DFT results

Within HSE06 on r2SCAN geometries, a metal with a share of the trapped electrons at interstitial H (charge -1; with two electrons trapped on metals) in amorphous 5:1:6 indium-gallium-zinc oxide (remark: such values missed their lab check; a learned potential made the glass; most sites may ionize in a larger cell; some sites aren't minima in HSE06; most sites include a lasting rearrangement of the glass; most sites are probably less stable than at charge +1) is found to have a size of the quadrupole coupling C_Q of ⁶⁷Zn (mean over 12 sites where that is Zn) of 17.9 MHz, a size of the quadrupole coupling C_Q of ⁶⁷Zn (lowest of 12 sites where that is Zn) of 10.4 MHz, a size of the quadrupole coupling C_Q of ⁶⁷Zn (highest of 12 sites where that is Zn) of 24.2 MHz and a scatter (1σ) of the size of the quadrupole coupling C_Q of ⁶⁷Zn (over 12 sites where that is Zn) of 4.5 MHz. The nearest metal to an H on metal at interstitial H (charge -1) in a-Ga-Zn-O (cation ratio Ga:Zn = 1:5) was studied in HSE06 on r2SCAN geometries (remark: such values missed their lab check; a learned potential made the glass; some sites include a lasting rearrangement of the glass; most sites probably have a lower form), where its size of the quadrupole coupling C_Q of ⁶⁷Zn (mean over 26 sites where that is Zn) equals 20.6 MHz, its size of the quadrupole coupling C_Q of ⁶⁷Zn (lowest of 26 sites where that is Zn) equals 4.1 MHz, its size of the quadrupole coupling C_Q of ⁶⁷Zn (highest of 26 sites where that is Zn) equals 41.7 MHz, its scatter (1σ) of the size of the quadrupole coupling C_Q of ⁶⁷Zn (over 26 sites where that is Zn) equals 9.2 MHz, its size of the quadrupole coupling C_Q of ⁶⁷Zn (mean over the 23 sites where it's bonded to 3 O and 1 H) equals 21.3 MHz and its size of the quadrupole coupling C_Q of ⁶⁷Zn (mean over the 3 sites where it's bonded to 4 O and 1 H) equals 15.0 MHz. The nearest metal to an H on metal at an O vacancy holding two H (charge 0) in low-density amorphous InGaZnO4 (4.75 g/cm³) was studied in DFT-r2SCAN (remark: such values missed their lab check; a learned potential made the glass; some sites include a lasting rearrangement of the glass), where its size of the quadrupole coupling C_Q of ⁶⁷Zn (mean over 6 sites where that is Zn) equals 20.4 MHz, its size of the quadrupole coupling C_Q of ⁶⁷Zn (lowest of 6 sites where that is Zn) equals 8.5 MHz, its size of the quadrupole coupling C_Q of ⁶⁷Zn (highest of 6 sites where that is Zn) equals 29.7 MHz, its scatter (1σ) of the size of the quadrupole coupling C_Q of ⁶⁷Zn (over 6 sites where that is Zn) equals 7.8 MHz, its size of the quadrupole coupling C_Q of ⁷¹Ga (mean over 8 sites where that is Ga) equals 19.6 MHz and its size of the quadrupole coupling C_Q of ⁷¹Ga (lowest of 8 sites where that is Ga) equals 5.2 MHz. Within HSE06 on r2SCAN geometries, the nearest metal to an H on metal at interstitial H (charge -1) in a-Ga-Zn-O (cation ratio Ga:Zn = 1:1) (remark: such values missed their lab check; a learned potential made the glass; some sites aren't minima in HSE06; some sites include a lasting rearrangement of the glass; most sites probably have a lower form) is found to have a size of the quadrupole coupling C_Q of ⁶⁷Zn (mean over 25 sites where that is Zn) of 23.8 MHz, a size of the quadrupole coupling C_Q of ⁶⁷Zn (lowest of 25 sites where that is Zn) of 13.3 MHz, a size of the quadrupole coupling C_Q of ⁶⁷Zn (highest of 25 sites where that is Zn) of 35.7 MHz, a scatter (1σ) of the size of the quadrupole coupling C_Q of ⁶⁷Zn (over 25 sites where that is Zn) of 6.0 MHz, a size of the quadrupole coupling C_Q of ⁶⁷Zn (mean over the 17 sites where it's bonded to 3 O and 1 H) of 24.5 MHz and a size of the quadrupole coupling C_Q of ⁶⁷Zn (mean over the 8 sites where it's bonded to 4 O and 1 H) of 22.1 MHz.